First-principles data

According to r2SCAN, monoclinic Mg2Ge3O8 (space group C2/m) (at 600 kelvin) has a median mean free path of heat carriers of 32 nm, a median group velocity of heat-carrying phonons of 4.6 km s⁻¹ and a median τph (heat carriers) of 5.9 ps.